First-principles data

amorphous In-Zn oxide (In:Zn = 1:3), Zn atom (bonded to 4 O; 2.49 Å from the defect) at interstitial H (charge +1; as a hydroxyl; nearest metals Zn at 2.3 Å, Zn at 2.5 Å, Zn at 2.5 Å, Zn at 2.5 Å and In at 2.6 Å) | r2SCAN (remark: such values missed their lab check; a learned potential made the glass) | QCC C_Q for Zn-67 -15.5 MHz | EFG tensor asymmetry 0.76
baddeleyite-type hafnia, nearest-neighbor Cu_i–Si_Hf pair, charge 0, spin 1/2, about C1 symmetry, nucleus: Si with 3 O at 1.64 to 1.67 Å, 1 Cu at 2.16 Å and 1 Hf at 2.85 Å, part of the defect, 2.16 Å from the atom with the most spin | PBEsol on HSE06 geometries (remark: the isotropic part lacks core polarization) | isotropic HFCC of ²⁹Si -725 MHz | b(²⁹Si) (A∥ = a + 2b) -30.6 MHz
gallium(III) nitride, Ir_i defect, charge +2, spin 1/2, about Cs symmetry, nucleus: N with 4 Ga at 1.89 to 1.95 Å, 4.05 Å from the atom with the most spin | PBEsol on HSE06 geometries (remark: this charge is never the stable one) | isotropic ¹⁴N hfcc 7.51 MHz | ¹⁴N dipolar HFCC A_dip (A∥ = A_iso + 2A_dip) 2.67 MHz | CQ(¹⁴N) 0.52 MHz | net unpaired spin inside the atomic Voronoi polyhedron 0.052 electrons
bare AlN(10-10), C atom (in C2H6N; bonded to 3 H and N; C-N 1.46 Å) of reacted Sn(NMe2)4 (split into C4H12N2Sn (on Al and N), C2H6N (on Al and N) and C2H6N (on Al)), coverage 0.59 per nm² | r²SCAN ΔSCF on r²SCAN+rVV10 geometries (remark: its lab check passed, but had no case like this; other products may be lower) | EB(C 1s) (adsorbate-free surface E_vac = 0, calibrated to one experimental line) 290.09 eV
Ti2CN (I4_1/amd), vacancy-mediated Zr diffusion, ordered compound, not a random alloy, X_Ti–V_Ti pair (X = migrating atom) | RPBE on r²SCAN geometries (remark: the same calculation in r2SCAN missed its lab check) | diffusion activation energy at constant vacancy concentration 4.22 eV
first transition state in the aqueous cleavage of the Si-H bond of SiH2(NH2)-H (a cluster model of hydrogen-rich nitride or polysilazane) by OH⁻, 3 further explicit waters, etchant at 1 mol/L, associative path; at this point: Si-O forms | ωB97M-V/SMD//B3LYP-D4 | WBI of the Si–H bond to the leaving group 0.90 | IAO atomic charge at the Si centre 0.94 e | net atomic charge of the leaving H from IAO population analysis -0.20 e | Si-O WBO (bond being formed) 0.08
4H-SiC (P63mc), P on Si's site next to vanadium (V, which isn't a vacancy) on Si's site, 4H polytype, charge +1, spin 1/2, on the quasi-cubic site of Si and the quasi-cubic site of Si, about C1 symmetry, nucleus: V with 4 C at 1.95 to 2.00 Å, part of the defect and with the most spin | PBEsol on HSE06 geometries (remark: not checked against measurements) | CQ(⁵¹V) -5.11 MHz
Ge(110), with one F on each top Ge atom, etch step (*Ge)(*GeF)GeF2 + H(g) → (*Ge)GeHF2 + *GeF• (H• breaking the Ge-Ge chain bond; once the site has reacted with 1 F2), 1.36 nm² cell | r²SCAN+rVV10 | zero-point contribution to the reaction energy, referenced to the separated reactants and taken to the product 0.20 eV
one boron atom introduced into the amorphous WSi2 structure, in one cell, at the most stable site, with nearby atoms Si 1.97, Si 2.04, Si 2.10, W 2.24, W 2.25, W 2.32 Å away, without zero-point energy | r2SCAN (remark: not checked against measurements; a site's energy may be too low, if the glass itself settled; a learned potential made the glass) | Es at the most stable site per atom (α-rhombohedral B reference) -0.34 eV
(CH3)2NNH2* on Cl-precovered Mo(110), 8.0 Cl nm⁻², surface cell area 1.12 nm² | optB88-vdW//rev-vdW-DF2 (remark: the same calculation in rev-vdW-DF2 missed its lab check on clean surfaces; the layer rearranges into a higher form than its reference, and a lower one may exist) | E_ads (negative if bound) -0.56 eV | E_ads − E_ads(clean surface), positive if weaker 1.24 eV
O vacancy with added H near the interface of orthorhombic HfO2(100) on amorphous SiO2, offset 0.7 Å from interface no. 1 toward the interior of the orthorhombic HfO2 | TASK (remark: one site in one model; a metastable level in HSE06; the passivant doesn't stay bonded at the defect; its depth differs with its charge; the same calculation in HSE06 missed its lab check) | E(+2/+1) − Ev, orthorhombic HfO2 0.92 eV
amorphous Al2O3 on amorphous InGa3Zn2O8, Ga vacancy with added H (charge 0; 1.5 Å into the amorphous InGa3Zn2O8 from the interface; nearest its centre are O at 1.0 Å, Zn at 1.2 Å and H at 1.7 Å) in a stack | PBEsol on HSE06 geometries (remark: atoms' shifts narrowly missed their lab check; one small model of the interface; includes a wider rearrangement of the stack; atoms move off their sites) | defect-induced In 3d BE shift in the initial-state approximation (one atom, 3.0 Å from the defect center) 0.12 eV | defect-induced Ga 2p BE shift in the initial-state approximation (one atom, 3.0 Å from the defect center) -0.15 eV | defect-induced O 1s BE shift in the initial-state approximation (one atom, 3.1 Å from the defect center) -0.04 eV | defect-induced O 1s BE shift in the initial-state approximation (one atom, 3.3 Å from the defect center) 1.85 eV | defect-induced O 1s BE shift in the initial-state approximation (one atom, 3.5 Å from the defect center) 0.50 eV | defect-induced Al 2p BE shift in the initial-state approximation (one atom, 3.5 Å from the defect center) -0.39 eV
H at an O vacancy near the interface of a Hf0.5Zr0.5O2/SiO2 stack on Si(001), first SiO2/Hf0.5Zr0.5O2 interface (no. 2), 0.1 Å into the amorphous Hf0.5Zr0.5O2 | HSE06 (remark: one site in one model; the passivant doesn't stay bonded at the defect; its depth differs with its charge) | net magnetic moment (spin only) in charge state +3 0.00 μ_B | shortest bond length of the H atom, to O, charge state +3 0.965 Å | IAO-based partial atomic charge on H at total charge +3 0.43 e
α-cristobalite SiO2(101) with surface densities of 2.4 × 10^14 cm⁻² OSiMe3 and 2.4 × 10^14 cm⁻² OH, etch step (*O)Si(CH3)3 + HF(g) + H2O(g) → (*O)SiF(CH3)2 + CH4(g) + H2O(g) (HF replacing CH3, with H2O as the proton's relay), 1.63 nm² surface cell | transition-state theory on r²SCAN+rVV10 (remark: this method missed its lab check on barriers; a higher saddle may lie on the way) | base-10 logarithm of the forward rate constant in s⁻¹ at 25 °C, with the adsorbed state as the initial state -27.7 | base-10 logarithm of the forward rate constant in s⁻¹ at 250 °C, with the adsorbed state as the initial state -10.6 | base-10 logarithm of the forward rate constant in s⁻¹ at 600 °C, with the adsorbed state as the initial state -1.5
oxygen vacancy near the HfSiO4/Si(001) interface, defect 7.1 Å deep in amorphous HfSiO4 from its interface (no. 1) with the top surface of (001)-oriented Si, at a site with bonds to 2 Hf and 1 Si | r2SCAN (remark: one site in one model; a nearby site is lower; a lower state of another sort isn't counted; not converged with the cell's size; a lower structure may be missing; the same calculation in HSE06 missed its lab check) | trap energy ET − EV for the +2/0 transition, referenced to the Si valence band 0.74 eV
amorphous In-Ga mixed oxide with a molar In-to-Ga ratio of 3:1, In atom (bonded to 5 O at 2.08 to 2.25 Å), quenched structure 7, no defects | LAK on r²SCAN geometries (remark: such values missed their lab check, which had only other elements; a learned potential made the glass) | nuclear quadrupole interaction constant C_Q(¹¹⁵In) 310 MHz